Calculated properties

Formula & Symmetry & System & Method & Remark & Energy of formation [eV per atom] & measured \\
\hline
MnNiP & P-62m & - & DFT-PBEsol & - & -0.63 & - \\
ZrTi2NbSi8 & Pmm2 & - & rSCAN & - & -0.53 & - \\
HAlO2 & Pmmn & - & MACE-MPA-0+D3(BJ) (machine-learned potential) & - & -2.48 & Al2O3(H2O) (phase not stated): formation enthalpy = -479 kcal/mol (298 K) \\
K2SnGeCl6 & Pm & - & AM05 & - & -1.52 & - \\
MoVTe4 & P-6m2 & - & WC & doubtful: it includes the strain energy of another functional's geometry & -0.25 & - \\
Nb3Mo3C2N4 & P-3m1 & - & DFT-PBE & doubtful: it includes the strain energy of another functional's geometry & -0.42 & - \\
ScTaInC & P3m1 & P3m1 order with 17% unlike pairs & SevenNet-l3i5 (machine-learned potential) & - & -0.54 & - \\
HfZrO4 & Cmmm & - & RPBE & - & -3.45 & - \\
HfCo4Al8 & I4/mmm & - & DFT-PBEsol & - & -0.51 & - \\
Hf2ZrGeS8 & R3m & - & MACE-MPA-0 (machine-learned potential) & - & -0.97 & - \\
TiWAgCu & P4mm & - & DFT (LDA) & doubtful: it includes the strain energy of another functional's geometry & 0.20 & - \\
Ti3WGe8 & Amm2 & - & SevenNet-0 (machine-learned potential) & doubtful: it relaxed to a cell whose proportions differ from the given one's by over 8% & -0.28 & - \\
GdNiAl3 & Pnma & - & PBE+U & - & -0.58 & - \\
ordered Zr0.5Ti0.5Ge2O6 & C2 & - & MACE-MPA-0 (machine-learned potential) & - & -2.31 & - \\
ordered GaP0.4As0.4Sb0.2 & R3m & - & DFT-PBE & - & -0.30 & - \\
Sc5AlN6 & P-6m2 & - & PET-OMAD-S (machine-learned potential) & - & -1.82 & - \\